Simulation summary

dication [TiO(NH₃)(H₂O)₄]²⁺ in water, octahedral, S = 0 by B3LYP-D4/C-PCM with 12 explicit outer waters => average Ti–NH3 bond length 2.178 Å, ⟨r(Ti–O_oxo)⟩ 1.654 Å, mean Ti–O(water) bond distance 2.101 Å, hydrogen-bond number NHB (donor: solute, acceptor: outer waters) 9, hydrogen-bond number NHB (donor: outer waters, acceptor: solute) 2